With transition-state theory on HSE06-D3(BJ)//r2SCAN+rVV10, we obtain for the reaction O-H* + MoCl5 → O-MoCl4* + HCl at a full inhibitor layer of methanesulfonic acid (bound by MeSO3H + OH* → CH3SO3* + H2O; 3.4 per nm²), less one molecule per cell, on a-SiO2 slab with 4.1 surface OH per nm² (1.45 nm² supercell, gas pressure 10 Pa) (remark: not checked against measurements; an unconfirmed saddle; one patch of a glass that a learned potential made; the slab has a lower form; with estimated vibrations) a log10 of the rate constant of the reaction from the adsorbed state in s⁻¹ (400 °C) of -0.6.
With transition-state theory on rev-vdW-DF2//r2SCAN+rVV10, we obtain for the reaction OctSH → C8H17S* + H* (by S-H scission, opening one of the surface's Si-N bonds; OctSH = 1-octanethiol) on amorphous Si3N4 film surface with NH2 and NH site densities of 4.3 and 4.3 nm⁻², respectively (2.33 nm² supercell, gas pressure 10 Pa) (remark: this method missed its lab check on sticking probabilities; its edge-sharing tetrahedra may be unusually reactive; one patch of a glass that a learned potential made; the slab has a lower form; with estimated vibrations) a log10 of the rate constant of the reaction from the adsorbed state in s⁻¹ (250 °C) of 2.5.
With transition-state theory on optB88-vdW//r2SCAN+rVV10, we obtain for the reaction [C2H2N3]* + Mo(CO)6 → [C2H2N3]Mo(CO)5* + CO at a full inhibitor layer of 1,2,4-triazole (bound by triazole + OH* → C2H2N3* + H2O; 2.7 per nm²), less one molecule per cell, on a-Al2O3 slab with 7.2 surface OH per nm² (1.11 nm² supercell, gas pressure 10 Pa) (remark: not checked against measurements; an unconfirmed saddle; one patch of a glass that a learned potential made; the slab has a lower form; with estimated vibrations) a log10 of the rate constant of the reaction from the adsorbed state in s⁻¹ (250 °C) of -0.6.